Calculated properties

## cubic Hf3N4 (hafnium(IV) nitride) (space group No. 220)
DFT (LDA) results
theoretical largest energy gap near the Fermi level: 1.750 eV
theoretical E_LUMO − E_HOMO: 1.750 eV
observed: Hf3N4 (cubic Th3P4 type, I-43d): band gap 1.8 eV (nearly direct; spectroscopy combined with theory, soft X-ray spectroscopy)

## tetragonal SiGe2N4 (space group No. 122), neutral Si monovacancy, periodic cell with 28 atoms
DFT-PBEsol results
theoretical largest energy gap near the Fermi level: 1.750 eV
theoretical E_LUMO − E_HOMO: 0.000 eV

## Sb2Se2Te, Br substituting for Te in a sheet, under +1.5% of biaxial strain in its plane, 1 in 7
HSEsol results
theoretical largest energy gap near the Fermi level: 0.710 eV
theoretical E_LUMO − E_HOMO: 0.000 eV
net spin magnetization integrated over the cell: 1 μB
largest single-site spin moment (m_max): 0.030 μB

## orthorhombic MgZnSiO4 (space group No. 74), neutral Mg monovacancy, periodic cell with 28 atoms
PBE+D3 results
remark: doubtful: the moment doesn't fit the electron count, so bands are partly filled on this k-mesh
theoretical largest energy gap near the Fermi level: 3.373 eV
theoretical E_LUMO − E_HOMO: 0.000 eV